Simulation summary

Mn₆HoGe₆ (101̄0) surface (P6/mmm), slab: large / learned potential, on a structure that it relaxed and DFT didn't / MLIP adsorption energy of N (MLIP-relaxed structure, no DFT relaxation): -1.29 eV / MLIP adsorption energy of O (MLIP-relaxed structure, no DFT relaxation): -1.34 eV / MLIP-predicted adsorption energy difference (N minus O) at the MLIP-optimized geometry without DFT reoptimization: 0.049 eV